* Mg3S2Te in P63mc, No. 186: ωB97X calculated energy gap 6.74 eV
* NOSb in I212121, No. 24, uniaxial [001] strain of -3%: HLE17 directionally averaged hole effective mass (harmonic mean) 4.541 m0